Calculated properties

Ba2Lu2O5 (space group P4/mmm, #123), at 20 GPa by HSE → stiffness matrix element C33 183.0 GPa, stiffness matrix element C44 42.83 GPa, Poisson's ratio (Voigt–Reuss–Hill average) 0.363, isotropic aggregate V_P 5.305 km/s, polycrystalline shear wave velocity 2.461 km/s, Debye temperature from elastic constants 335.6 K